Sc2InF7 in Cmmm was studied in PBEsol, where its bulk modulus equals 83 GPa.

Within PET-OMAD-S (machine-learned potential), tetragonal O3PbTi in P4mm is found to have a bulk modulus of 76 GPa. In experiments on it, the bulk modulus is 81.56 GPa.

Within LDA, H2ILa in P-3m1 is found to have a bulk modulus of 35 GPa.

Within PBEsol, Nb2TaW3 in Cmm2 is found to have a bulk modulus of 247 GPa.